We ran rev-vdW-DF2 on solid La(thd)3(bipy) (P-1 molecular solid, 2 f.u. in each primitive cell, hypothetical packing borrowed from the analogous dysprosium compound) (remark: this method missed its lab check on differences between like compounds; probably too high, as the crystal has no thermal expansion or disorder; a very soft mode may overstate the entropy and pressure) and found that its ΔS_sub(298 K, 1 bar) is 364 J/(mol K).